DFT results

At the transition-state theory on HSE06-D3(BJ)//r2SCAN+rVV10 level, the reaction N-H* + MoO2Cl2 → N-MoO2Cl* + HCl at a full inhibitor layer of CF3COOH (bound by CF3COOH + NH2* → C2O2F3* + NH3; 3.4 per nm²) on amorphous Si3N4 with 4.3 NH2 and 4.3 NH per nm² (1.16 nm² cell, gas at 10 Pa) (remark: not checked against measurements; its edge-sharing tetrahedra may be unusually reactive; one patch of a glass that a learned potential made; the slab has a lower form; with estimated vibrations) shows a base-10 logarithm of the per-site net rate in s⁻¹ at 250 °C, assuming no competing reactions of -6.1, a base-10 logarithm of the per-site net rate in s⁻¹ at 400 °C, assuming no competing reactions of -4.9 and a base-10 logarithm of the per-site net rate in s⁻¹ at 550 °C, assuming no competing reactions of -4.1.
According to transition-state theory on r2SCAN+rVV10, the reaction Ru(cymene)(chd) → Ru(cymene)* + chd (Ru(cymene)(chd) = (1,3-cyclohexadiene)(p-cymene)ruthenium) on methylated a-SiO₂ slab modeling SiOCH, bearing 2.8 Si-CH₃ groups and 1.4 OH groups per nm² (10 Pa gas pressure, 1.45 nm² cell) (remark: this method missed its lab check on sticking probabilities; a higher saddle may lie on the way; a lower path may exist; an upper limit; one patch of a glass that a learned potential made; the slab may have a lower form; with estimated vibrations) has a base-10 logarithm of the per-site net rate in s⁻¹ at 150 °C, assuming no competing reactions of -37.4, a base-10 logarithm of the per-site net rate in s⁻¹ at 250 °C, assuming no competing reactions of -30.9, a base-10 logarithm of the per-site net rate in s⁻¹ at 350 °C, assuming no competing reactions of -26.4 and a base-10 logarithm of the per-site net rate in s⁻¹ at 450 °C, assuming no competing reactions of -23.2.
According to transition-state theory on rev-vdW-DF2//r2SCAN+rVV10, the reaction HfCl4 → HfCl3* + Cl* at a full inhibitor layer of hexafluoroacetylacetone (enol) (bound by Hhfac → C5HO2F6* + ½ H2; 2.0 per nm²) on clean W(110) surface (10 Pa gas pressure, 1.48 nm² cell) (remark: not checked against measurements; an unconfirmed saddle; the product can fall back, so it assumes a further step that takes 1 s; with estimated vibrations) has a base-10 logarithm of the per-site net rate in s⁻¹ at 150 °C, assuming no competing reactions of 0.3, a base-10 logarithm of the per-site net rate in s⁻¹ at 250 °C, assuming no competing reactions of -2.4 and a base-10 logarithm of the per-site net rate in s⁻¹ at 350 °C, assuming no competing reactions of -4.3.
According to transition-state theory on optB88-vdW//r2SCAN+rVV10, the reaction [C2H5O]* + Ru(PhEt)(Et-chd) → [C2H5O]Ru(PhEt)* + Et-chd (Ru(PhEt)(Et-chd) = (1-ethyl-1,4-cyclohexadiene)(ethylbenzene)ruthenium) at a full inhibitor layer of ethanol (bound by EtOH → C2H5O* + ½ H2; 5.7 per nm²) on clean Ru(0001) surface (10 Pa gas pressure, 1.57 nm² cell) (remark: not checked against measurements; from a constrained structure, not a true saddle; the products lie above the transition state; with estimated vibrations) has a base-10 logarithm of the per-site net rate in s⁻¹ at 150 °C, assuming no competing reactions of -29.3, a base-10 logarithm of the per-site net rate in s⁻¹ at 250 °C, assuming no competing reactions of -23.7 and a base-10 logarithm of the per-site net rate in s⁻¹ at 350 °C, assuming no competing reactions of -19.9.
According to transition-state theory on HSE06-D3(BJ)//r2SCAN+rVV10, the reaction O-H* + Hf(OtBu)4 → O-Hf(OtBu)3* + tBuOH (Hf(OtBu)4 = tetrakis(tert-butoxo)hafnium) at a full inhibitor layer of (dimethylamino)trimethylsilane (bound by SiMe3(NMe2) + H* → SiC3H9* + C2H7N; 2.5 per nm²) on amorphous HfO₂ with 6.7×10¹⁴ OH/cm² (10 Pa gas pressure, 1.19 nm² cell) (remark: not checked against measurements; a surface atom is drawn up, over an unknown barrier; crowded by its periodic images; from a constrained structure, not a true saddle; one patch of a glass that a learned potential made; the top may be a constrained point on the way into the layer; with estimated vibrations) has a base-10 logarithm of the per-site net rate in s⁻¹ at 150 °C, assuming no competing reactions of -13.4, a base-10 logarithm of the per-site net rate in s⁻¹ at 250 °C, assuming no competing reactions of -12.4 and a base-10 logarithm of the per-site net rate in s⁻¹ at 350 °C, assuming no competing reactions of -11.7.
According to transition-state theory on rev-vdW-DF2//r2SCAN+rVV10, the reaction Hf(NMe2)4 → Hf(NMe2)3* + NMe2* (Hf(NMe2)4 = tetrakis(dimethylamido)hafnium) at a full inhibitor layer of 1,3-dimethylimidazol-2-ylidene (bound by IMe → C5H7N2* + ½ H2; 3.4 per nm²), less one molecule per cell, on bare Cu(111) (1.48 nm² cell, gas at 10 Pa) (remark: not checked against measurements; the inhibitors move aside, over an unknown barrier; the product can fall back, so it assumes a further step that takes 1 s; with estimated vibrations) has a base-10 logarithm of the per-site net rate in s⁻¹ at 150 °C, assuming no competing reactions of -38.6, a base-10 logarithm of the per-site net rate in s⁻¹ at 250 °C, assuming no competing reactions of -34.7 and a base-10 logarithm of the per-site net rate in s⁻¹ at 350 °C, assuming no competing reactions of -32.1.
At the transition-state theory on optB88-vdW//r2SCAN+rVV10 level, the reaction [CH3O]* + Mo(NtBu)2(NMe2)2 → NMe2* + [CH3O]Mo(NtBu)2(NMe2) (Mo(NtBu)2(NMe2)2 = bis(tert-butylimido)bis(dimethylamido)molybdenum) at a full inhibitor layer of trimethoxy(propyl)silane (bound by Si(nPr)(OMe)3 → SiC5H13O2* + CH3O*; 1.7 per nm²), less one molecule per cell, on clean TiN(100) (10 Pa gas pressure, 1.78 nm² cell) (remark: not checked against measurements; from a constrained structure, not a true saddle; in the adsorbed product the ligand only bridges to the surface; the constraint may raise the top; the products lie above the transition state; the separated products may be too high; with estimated vibrations) shows a base-10 logarithm of the per-site net rate in s⁻¹ at 150 °C, assuming no competing reactions of -5.4, a base-10 logarithm of the per-site net rate in s⁻¹ at 250 °C, assuming no competing reactions of -5.8 and a base-10 logarithm of the per-site net rate in s⁻¹ at 350 °C, assuming no competing reactions of -6.0.
According to transition-state theory on r2SCAN+rVV10, the reaction O-H* + Hf(NMe2)4 → O-Hf(NMe2)3* + HNMe2 (Hf(NMe2)4 = tetrakis(dimethylamido)hafnium) at a full inhibitor layer of bis(dimethylamino)dimethylsilane (bound by SiMe2(NMe2)2 + H* → SiC4H12N* + C2H7N; 2.3 per nm²), less one molecule per cell, on hydroxylated monoclinic ZrO₂(-111) with 4.5 bridging OH nm⁻² (10 Pa gas pressure, 1.33 nm² cell) (remark: not checked against measurements; with estimated vibrations) has a base-10 logarithm of the per-site net rate in s⁻¹ at 150 °C, assuming no competing reactions of 4.1, a base-10 logarithm of the per-site net rate in s⁻¹ at 250 °C, assuming no competing reactions of 4.1 and a base-10 logarithm of the per-site net rate in s⁻¹ at 350 °C, assuming no competing reactions of 3.6.
At the transition-state theory on rev-vdW-DF2//r2SCAN+rVV10 level, the reaction Mo(NtBu)2(NMe2)2 → Mo(NtBu)(NMe2)2* + NtBu* (Mo(NtBu)2(NMe2)2 = bis(tert-butylimido)bis(dimethylamido)molybdenum) at a full inhibitor layer of butylphosphonic acid (bound by BuPO3H2 → PC4H10O3* + ½ H2; 5.9 per nm²), less one molecule per cell, on clean Mo(110) surface (10 Pa gas pressure, 1.54 nm² cell) (remark: not checked against measurements; a structure isn't fully relaxed; a surface atom is drawn up, over an unknown barrier; from a constrained structure, not a true saddle; its electronic state is in doubt; the final products' energy is unknown; the reference layer relaxed to a lower form; with estimated vibrations) shows a base-10 logarithm of the per-site net rate in s⁻¹ at 150 °C, assuming no competing reactions of -89.4, a base-10 logarithm of the per-site net rate in s⁻¹ at 250 °C, assuming no competing reactions of -73.5 and a base-10 logarithm of the per-site net rate in s⁻¹ at 350 °C, assuming no competing reactions of -62.7.
According to transition-state theory on rev-vdW-DF2//r2SCAN+rVV10, the reaction O-H* + Ru(tmm)(CO)3 → O-Ru(CO)3(tmm·H)* (Ru(tmm)(CO)3 = tricarbonyl(trimethylenemethane)ruthenium) at a full inhibitor layer of ethanol (bound by EtOH + OH* → C2H5O* + H2O; 4.7 per nm²), less one molecule per cell, on amorphous Ta₂O₅ with 4.7×10¹⁴ OH/cm² (10 Pa gas pressure, 1.27 nm² cell) (remark: not checked against measurements; one patch of a glass that a learned potential made; the product can fall back, so it assumes a further step that takes 1 s; the slab has a lower form; with estimated vibrations) has a base-10 logarithm of the per-site net rate in s⁻¹ at 150 °C, assuming no competing reactions of -10.1, a base-10 logarithm of the per-site net rate in s⁻¹ at 250 °C, assuming no competing reactions of -9.9 and a base-10 logarithm of the per-site net rate in s⁻¹ at 350 °C, assuming no competing reactions of -10.6.